## KCu$_{4}$S$_{3}$ (P4/mmm, no. 123), spin-orbit: if heavy
r2SCAN meta-GGA results
phonon-limited resistivity at 300 K along the best direction in r2SCAN, with any correction for spin-orbit coupling: 56.77 μΩ cm
ratio of the highest to the lowest resistivity by direction in r2SCAN, with any correction for spin-orbit coupling: 5.49
phonon-limited resistivity at 77 K by Ziman's formula in r2SCAN, with any correction for spin-orbit coupling: 14.73 μΩ cm
rise of the phonon-limited resistivity with temperature at 300 K in r2SCAN, with any correction for spin-orbit coupling: 0.354 % per K
Drude lifetime of the electrons at 300 K in r2SCAN, with any correction for spin-orbit coupling: 13.0 fs
plasma energy in r2SCAN: 2.19 eV

## SrCuGa3 (I4mm), spin-orbit: if heavy
r2SCAN meta-GGA results
phonon-limited resistivity at 300 K along the best direction in r2SCAN, with any correction for spin-orbit coupling: 11.32 μΩ cm
ratio of the highest to the lowest resistivity by direction in r2SCAN, with any correction for spin-orbit coupling: 1.36
phonon-limited resistivity at 77 K by Ziman's formula in r2SCAN, with any correction for spin-orbit coupling: 2.25 μΩ cm
rise of the phonon-limited resistivity with temperature at 300 K in r2SCAN, with any correction for spin-orbit coupling: 0.352 % per K
Drude lifetime of the electrons at 300 K in r2SCAN, with any correction for spin-orbit coupling: 10.3 fs
plasma energy in r2SCAN, with any correction for spin-orbit coupling: 6.20 eV

## Ni$_{3}$BeZn$_{2}$ (P4/mmm, no. 123)
r2SCAN meta-GGA results
phonon-limited resistivity at 300 K along the best direction in r2SCAN, with any correction for spin-orbit coupling: 4.31 μΩ cm

## thiospinel nickel cobalt sulfide, spin-orbit: if heavy
r2SCAN meta-GGA results
phonon-limited resistivity at 300 K along the best direction in r2SCAN, with any correction for spin-orbit coupling: 45.31 μΩ cm
ratio of the highest to the lowest resistivity by direction in r2SCAN, with any correction for spin-orbit coupling: 1.00
phonon-limited resistivity at 77 K by Ziman's formula in r2SCAN, with any correction for spin-orbit coupling: 4.18 μΩ cm
rise of the phonon-limited resistivity with temperature at 300 K in r2SCAN, with any correction for spin-orbit coupling: 0.408 % per K
Drude lifetime of the electrons at 300 K: 14.3 fs
plasma energy in r2SCAN: 2.74 eV

## Zr$_{2}$CN (P6$_{3}$/mmc, no. 194), spin-orbit: if heavy
r2SCAN meta-GGA results
phonon-limited resistivity at 300 K along the best direction in r2SCAN, with any correction for spin-orbit coupling: 19.56 μΩ cm
ratio of the highest to the lowest resistivity by direction in r2SCAN, with any correction for spin-orbit coupling: 1.38
phonon-limited resistivity at 77 K by Ziman's formula in r2SCAN, with any correction for spin-orbit coupling: 1.47 μΩ cm
rise of the phonon-limited resistivity with temperature at 300 K in r2SCAN, with any correction for spin-orbit coupling: 0.478 % per K
Drude lifetime of the electrons at 300 K in r2SCAN, with any correction for spin-orbit coupling: 17.1 fs
plasma energy in r2SCAN, with any correction for spin-orbit coupling: 3.46 eV

## Sc$_{2}$TcNi (Fm-3m, no. 225), spin-orbit: if heavy
r2SCAN meta-GGA results
phonon-limited resistivity at 300 K along the best direction in r2SCAN, with any correction for spin-orbit coupling: 8.38 μΩ cm
ratio of the highest to the lowest resistivity by direction in r2SCAN, with any correction for spin-orbit coupling: 1.00
phonon-limited resistivity at 77 K by Ziman's formula: 1.16 μΩ cm
rise of the phonon-limited resistivity with temperature at 300 K in r2SCAN, with any correction for spin-orbit coupling: 0.370 % per K
Drude lifetime of the electrons at 300 K in r2SCAN, with any correction for spin-orbit coupling: 18.0 fs
plasma energy in r2SCAN, with any correction for spin-orbit coupling: 5.70 eV

## Ti$_{2}$PN (P6$_{3}$/mmc, no. 194), spin-orbit: if heavy
r2SCAN meta-GGA results
phonon-limited resistivity at 300 K along the best direction in r2SCAN, with any correction for spin-orbit coupling: 20.99 μΩ cm
ratio of the highest to the lowest resistivity by direction in r2SCAN, with any correction for spin-orbit coupling: 1.02
phonon-limited resistivity at 77 K by Ziman's formula in r2SCAN, with any correction for spin-orbit coupling: 1.05 μΩ cm
rise of the phonon-limited resistivity with temperature at 300 K in r2SCAN, with any correction for spin-orbit coupling: 0.467 % per K
Drude lifetime of the electrons at 300 K in r2SCAN, with any correction for spin-orbit coupling: 31.5 fs
plasma energy in r2SCAN: 2.70 eV

## ScMgB4 (Immm), spin-orbit: if heavy
r2SCAN meta-GGA results
phonon-limited resistivity at 300 K along the best direction in r2SCAN, with any correction for spin-orbit coupling: 13.19 μΩ cm
ratio of the highest to the lowest resistivity by direction in r2SCAN, with any correction for spin-orbit coupling: 3.38
phonon-limited resistivity at 77 K by Ziman's formula in r2SCAN, with any correction for spin-orbit coupling: 0.55 μΩ cm
rise of the phonon-limited resistivity with temperature at 300 K: 0.576 % per K
Drude lifetime of the electrons at 300 K in r2SCAN, with any correction for spin-orbit coupling: 16.6 fs
plasma energy in r2SCAN, with any correction for spin-orbit coupling: 3.49 eV

## Li5Ga2Al2 (P-3m1), spin-orbit: if heavy
r2SCAN meta-GGA results
phonon-limited resistivity at 300 K along the best direction in r2SCAN, with any correction for spin-orbit coupling: 11.46 μΩ cm
ratio of the highest to the lowest resistivity by direction in r2SCAN, with any correction for spin-orbit coupling: 1.04
phonon-limited resistivity at 77 K by Ziman's formula in r2SCAN, with any correction for spin-orbit coupling: 1.28 μΩ cm
rise of the phonon-limited resistivity with temperature at 300 K in r2SCAN, with any correction for spin-orbit coupling: 0.399 % per K
Drude lifetime of the electrons at 300 K in r2SCAN, with any correction for spin-orbit coupling: 18.5 fs
plasma energy in r2SCAN, with any correction for spin-orbit coupling: 4.74 eV